Simulation summary

According to r2SCAN ΔSCF, a Ga atom (neighbours O at 1.88, 1.94, 1.96 and 2.11 Å; H at 1.59 Å; nearest metal Ga at 2.88 Å; 1.59 Å from the defect) at an O vacancy holding one H (charge -1; as H on metal; the missing O was bonded to 3 Ga; nearest metals Ga at 1.5 Å, Ga at 1.7 Å, Ga at 2.0 Å, Ga at 3.1 Å and Ga at 3.3 Å) in am-Ga2O3 (remark: not checked against measurements; a learned potential made the glass; metals trap two of the electrons; without the cell's charged background, about 0.2 eV higher per unit of positive charge) has a gallium 2p core-level binding energy minus its mean value in the film without defects of -0.31 eV.
According to LAK ΔSCF on r2SCAN geometries, a Ga atom (neighbours O at 1.90, 1.90, 1.95 and 2.05 Å; H at 1.66 Å; nearest metal Ga at 2.86 Å; 1.66 Å from the defect) at an O vacancy holding two H (charge 0; as two H on metals; the missing O was bonded to 3 Ga; nearest metals Ga at 2.0 Å, Ga at 2.1 Å, Ga at 2.5 Å, Ga at 3.4 Å and In at 3.5 Å) in non-crystalline In-Ga oxide of metal composition In:Ga = 1:5 (remark: not checked against measurements; a learned potential made the glass) has a gallium 2p core-level binding energy minus its mean value in the film without defects of -0.23 eV.
According to LAK ΔSCF on r2SCAN geometries, the nearest metal to an H on metal at an O vacancy holding two H (charge 0) in amorphous 2:3:1 indium-gallium-zinc oxide (remark: not checked against measurements; a learned potential made the glass; some sites include a lasting rearrangement of the glass) has a Ga 2p core-level shift (CLS) averaged over 9 Ga sites and referenced to the mean Ga binding energy in the defect-free film of -0.21 eV, a Ga 2p XPS binding-energy shift from the element's average in the defect-free film (lowest of 9 sites occupied by Ga) of -0.59 eV, a Ga 2p BE shift vs. the defect-free film's Ga mean (highest of 9 sites occupied by Ga) of 0.05 eV, a dispersion (1 s.d.) of gallium 2p core-level shifts among the 9 such sites occupied by gallium of 0.21 eV, an In 3d core-level shift (CLS) averaged over 5 In sites and referenced to the mean In binding energy in the defect-free film of 0.00 eV and an In 3d XPS binding-energy shift from the element's average in the defect-free film (lowest of 5 sites occupied by In) of -0.23 eV.
At the LAK ΔSCF on r2SCAN geometries level, a Ga atom (neighbours O at 1.87, 1.88 and 1.90 Å; H at 1.54 Å; nearest metal Zn at 3.08 Å; 1.54 Å from the defect) at an O vacancy holding two H (charge 0; as two H on metals; the missing O was bonded to 2 Ga and 1 Zn; nearest metals Ga at 1.8 Å, Ga at 2.1 Å, Zn at 2.1 Å, Ga at 3.5 Å and Zn at 3.7 Å) in amorphous Ga-Zn oxide (Ga:Zn = 1:1) (remark: not checked against measurements; a learned potential made the glass) shows a gallium 2p core-level binding energy minus its mean value in the film without defects of 0.11 eV.
At the HSE06 ΔSCF on r2SCAN geometries level, a Ga atom (neighbours O at 1.85, 1.86 and 1.91 Å; H at 1.54 Å; nearest metal Zn at 3.04 Å; 1.54 Å from the defect) at interstitial H (charge -1; as H on metal; nearest metals Ga at 1.5 Å, Zn at 2.2 Å, Ga at 2.7 Å, Ga at 3.2 Å and Zn at 3.7 Å) in non-crystalline Ga-Zn oxide of metal composition Ga:Zn = 2:1 (remark: not checked against measurements; a learned potential made the glass; usually not the lowest form at this charge; without the cell's charged background, about 0.2 eV higher per unit of positive charge) shows a gallium 2p core-level binding energy minus its mean value in the film without defects of 0.22 eV.
At the LAK ΔSCF on r2SCAN geometries level, a metal with a share of the trapped electrons at interstitial H (charge -1; with two electrons trapped on metals) in non-crystalline Ga-Zn oxide of metal composition Ga:Zn = 5:1 (remark: not checked against measurements; a learned potential made the glass; without the cell's charged background, about 0.2 eV higher per unit of positive charge; some sites may ionize in a larger cell; some sites aren't minima in HSE06; most sites include a lasting rearrangement of the glass) shows a Ga 2p core-level shift (CLS) averaged over 57 Ga sites and referenced to the mean Ga binding energy in the defect-free film of -0.54 eV, a Ga 2p XPS binding-energy shift from the element's average in the defect-free film (lowest of 57 sites occupied by Ga) of -1.29 eV, a Ga 2p BE shift vs. the defect-free film's Ga mean (highest of 57 sites occupied by Ga) of 0.08 eV, an avg. ΔBE(Ga 2p) (49 sites bonded to 3 O, vs. mean Ga BE of the defect-free film) of -0.53 eV and an avg. ΔBE(Ga 2p) (8 sites bonded to 4 O, vs. mean Ga BE of the defect-free film) of -0.56 eV.
According to r2SCAN ΔSCF, a Ga atom (neighbours O at 1.82, 1.83, 1.84 and 1.87 Å; nearest metal Zn at 2.96 Å) in amorphous In-Ga-Zn oxide (In:Ga:Zn = 2:1:3) (defect-free, quenched sample 5) (remark: not checked against measurements; a learned potential made the glass) has a gallium 2p core-level binding energy minus its mean value in the film without defects of -0.03 eV.
According to LAK ΔSCF on r2SCAN geometries, a Ga atom (with a share of the trapped electrons; neighbours O at 1.86, 1.90 and 1.98 Å; nearest metal Ga at 2.43 Å; 1.47 Å from the defect) at an O vacancy (charge 0; the missing O was bonded to 2 Ga and 1 Zn; nearest metals Ga at 1.5 Å, Ga at 1.6 Å, Zn at 2.4 Å, Ga at 3.3 Å and Zn at 3.5 Å) in amorphous 1:3:6 indium-gallium-zinc oxide (remark: not checked against measurements; a learned potential made the glass) has a gallium 2p core-level binding energy minus its mean value in the film without defects of -0.10 eV.
At the r2SCAN ΔSCF level, a pair made of an interstitial H atom and a missing P atom in zincblende gallium(III) phosphide (space group F-43m, no. 216) (charge +2, atom: Ga with 3 P at 2.29 to 2.30 Å, 2.8 Å from the defect) (remark: such values missed their lab check, which had only other elements; one k-point can split like atoms by about 0.3 eV) shows an EB(Ga 2p) − EB(Ga 2p, perfect crystal) of 1.16 eV, a Ga 2p initial-state CLS vs. defect-free bulk of 1.20 eV and a final-state term of the Ga 2p CLS (referenced to the defect-free bulk) of -0.04 eV.
At the HSE06 ΔSCF level, a Ga atom (bonded to 4 O at 1.86 to 2.02 Å and 1 F at 1.97 Å; bonded to the added F; 2.4 Å into the amorphous InGaZnO4 from the interface) at an O vacancy with added H and F (charge +2; 2.9 Å into the amorphous InGaZnO4 from the interface) in a stack of bilayer of a-SiO2 on top of a-InGaZnO4 (remark: atoms' shifts narrowly missed their lab check; one small model of the interface; includes a wider rearrangement of the stack) shows a Ga 2p CLS vs. mean BE inside defect-free a-InGaZnO4 of 1.11 eV.
According to HSE06 ΔSCF, a Ga atom (bonded to 4 O at 1.80 to 1.93 Å; 3.7 Å from the defect's centre; 0.9 Å into the amorphous HfO2 from the interface) at N on O's site with added H (charge +6; 1.2 Å into the amorphous In3GaZn2O8 from the interface) in a stack of bilayer of a-HfO2 on top of a-In3GaZn2O8 (remark: atoms' shifts narrowly missed their lab check; one small model of the interface; includes a wider rearrangement of the stack; atoms move off their sites) has a ΔBE (Ga 2p, same atom, with defect minus without) of 1.14 eV.
According to HSE06 ΔSCF on r2SCAN geometries, a Ga atom (with a share of the trapped electrons; neighbours O at 1.86, 1.93 and 1.93 Å; nearest metal Ga at 2.55 Å; 1.32 Å from the defect) at an O vacancy (charge 0; the missing O was bonded to 2 Ga and 1 Zn; nearest metals Ga at 1.3 Å, Ga at 1.5 Å, Zn at 3.1 Å, Ga at 3.9 Å and In at 3.9 Å) in a-InGaZnO4 (low density, 5.24 g/cc) (remark: not checked against measurements; a learned potential made the glass) has a gallium 2p core-level binding energy minus its mean value in the film without defects of -0.45 eV.
At the HSE06 ΔSCF level, a Ga atom (bonded to 4 O at 1.82 to 1.93 Å; 2.8 Å from the defect's centre; 0.8 Å into the amorphous InGaZn4O7 from the interface) at an O vacancy (charge +2; 0.6 Å into the amorphous InGaZn4O7 from the interface) in a stack of bilayer of a-HfO2 on top of a-InGaZn4O7 (remark: atoms' shifts narrowly missed their lab check; one small model of the interface; includes a wider rearrangement of the stack) shows a ΔBE (Ga 2p, same atom, with defect minus without) of 0.19 eV.
At the r2SCAN ΔSCF level, a Ga atom (with a share of the trapped electrons; neighbours O at 1.89, 1.89 and 1.93 Å; nearest metal Ga at 2.45 Å; 4.5 Å from the defect) at interstitial H (charge -1; as a hydroxyl; nearest metals Zn at 2.5 Å, In at 2.6 Å, In at 2.6 Å, Ga at 2.6 Å and In at 2.9 Å) in amorphous 3:1:1 indium-gallium-zinc oxide (remark: not checked against measurements; a learned potential made the glass; metals trap two of the electrons, and in HSE06 such forms are almost never as stable as charge +1; includes a lasting rearrangement of the glass; without the cell's charged background, about 0.2 eV higher per unit of positive charge) shows a gallium 2p core-level binding energy minus its mean value in the film without defects of -0.44 eV.
At the HSE06 ΔSCF on r2SCAN geometries level, a Ga atom (with a share of the trapped electrons; neighbours O at 1.84 and 2.07 Å; nearest metal In at 2.75 Å; 0.8 Å from the defect) at an O vacancy with one H 2.7 Å away (charge -1; as H on metal; the missing O was bonded to 1 In and 2 Ga; the metals nearest to the vacant site are Ga at 0.8 Å, In at 2.3 Å, Ga at 2.8 Å, Ga at 3.2 Å and Ga at 3.5 Å) in non-crystalline In-Ga oxide of metal composition In:Ga = 1:2 (remark: not checked against measurements; a learned potential made the glass; metals trap two of the electrons, and in HSE06 such forms are almost never as stable as charge +1; without the cell's charged background, about 0.2 eV higher per unit of positive charge) shows a gallium 2p core-level binding energy minus its mean value in the film without defects of -0.27 eV.
At the HSE06 ΔSCF level, a Ga atom (bonded to 1 H at 1.68 Å and 3 N at 1.91 to 1.93 Å; bonded to the added H; 0.9 Å into the GaN from the interface at the Ga face (0001) of GaN) at an N vacancy with added H (charge 0; 0.9 Å into the GaN from the interface at the Ga face (0001) of GaN) in a stack of pseudomorphic Al0.25Ga0.75N on GaN(0001) (remark: atoms' shifts narrowly missed their lab check; one small model of the interface; the alloy is an ordered stand-in) shows a ΔBE (Ga 2p, same atom, with defect minus without) of 0.36 eV.